Calculated properties

Sc₂Hf₃ZrN₆ in C2/m, #12 | DFT-r2SCAN | L*: 95 | color coordinate a*: -14 | CIELAB yellow-blue coordinate b*: 43 | chroma C*: 45
Ca2Ni3GaGe4 in P-4m2 | DFT-r2SCAN | L*: 74 | color coordinate a*: 1 | CIELAB yellow-blue coordinate b*: 9 | chroma C*: 9
HoCo₂B₂ in I4/mmm, #139 | DFT-r2SCAN | L*: 75 | color coordinate a*: 1 | CIELAB yellow-blue coordinate b*: 8 | chroma C*: 8
Sr2Au4Sn3Bi in P-4m2 | DFT-r2SCAN | L*: 78 | color coordinate a*: 0.00 | CIELAB yellow-blue coordinate b*: 4 | chroma C*: 4
La2Rh3CuGe4 in P-4m2 | DFT-r2SCAN | L*: 73 | color coordinate a*: 3 | CIELAB yellow-blue coordinate b*: 5 | chroma C*: 6
Y8C3OS4 in R-3m | DFT-r2SCAN | L*: 59 | color coordinate a*: -3 | CIELAB yellow-blue coordinate b*: 1 | chroma C*: 3
Pd₈AuGe₂ in Immm, #71 | DFT-r2SCAN | L*: 82 | color coordinate a*: 2 | CIELAB yellow-blue coordinate b*: 5 | chroma C*: 5
BaSr₂Ga₂Ge₂ in Immm, #71 | DFT-r2SCAN | L*: 72 | color coordinate a*: -3 | CIELAB yellow-blue coordinate b*: -2 | chroma C*: 3
SrCaAu4 in Immm | DFT-r2SCAN | L*: 76 | color coordinate a*: -7 | CIELAB yellow-blue coordinate b*: 4 | chroma C*: 8
Sc₃HfIr₄ in I4/mmm, #139 | DFT-r2SCAN | L*: 73 | color coordinate a*: 7 | CIELAB yellow-blue coordinate b*: 15 | chroma C*: 17
TmCo₄B in P6/mmm, #191 | DFT-r2SCAN | L*: 81 | color coordinate a*: 1 | CIELAB yellow-blue coordinate b*: 5 | chroma C*: 5
LaNiZn in C2/m, #12 | DFT-r2SCAN | L*: 78 | color coordinate a*: 5 | CIELAB yellow-blue coordinate b*: 2 | chroma C*: 5
SrPdAl₉ in P6₃/mmc, #194 | DFT-r2SCAN | L*: 86 | color coordinate a*: 1 | CIELAB yellow-blue coordinate b*: -3 | chroma C*: 3
La₂Pt₄Ge₃P in Pm, #6 | DFT-r2SCAN | L*: 70 | color coordinate a*: 6 | CIELAB yellow-blue coordinate b*: -3 | chroma C*: 7
Ta₄C₂SbAs in P6̄m2, #187 | DFT-r2SCAN | L*: 80 | color coordinate a*: 0.00 | CIELAB yellow-blue coordinate b*: 8 | chroma C*: 8
La₂Ni₃AuSb₄ in P4̄m2, #115 | DFT-r2SCAN | L*: 76 | color coordinate a*: 1 | CIELAB yellow-blue coordinate b*: 5 | chroma C*: 5
Am₂CrGa₆ in Fm3̄m, #225 | DFT-r2SCAN | L*: 79 | color coordinate a*: -2 | CIELAB yellow-blue coordinate b*: 5 | chroma C*: 5
HfRh4Zn3 in R-3m | DFT-r2SCAN | L*: 76 | color coordinate a*: 2 | CIELAB yellow-blue coordinate b*: 4 | chroma C*: 4
Hf₃Ru₂ in P4/mmm, #123 | DFT-r2SCAN | L*: 77 | color coordinate a*: -2 | CIELAB yellow-blue coordinate b*: 4 | chroma C*: 5
Ho5Tl3 in I4/mcm | DFT-r2SCAN | L*: 72 | color coordinate a*: 8 | CIELAB yellow-blue coordinate b*: 16 | chroma C*: 17
La₃SnO in C2/m, #12 | r2SCAN+rVV10 | L*: 72 | color coordinate a*: 2 | CIELAB yellow-blue coordinate b*: 2 | chroma C*: 2
LaPt₄Bi in F4̄3m, #216 | DFT-r2SCAN | L*: 78 | color coordinate a*: -3 | CIELAB yellow-blue coordinate b*: -1 | chroma C*: 4
Sr₃Zn₂Ga₉ in Immm, #71 | DFT-r2SCAN | L*: 84 | color coordinate a*: -1 | CIELAB yellow-blue coordinate b*: 0.00 | chroma C*: 1
LaZn₂Al₃ in P6/mmm, #191 | DFT-r2SCAN | L*: 84 | color coordinate a*: -1 | CIELAB yellow-blue coordinate b*: 0.00 | chroma C*: 1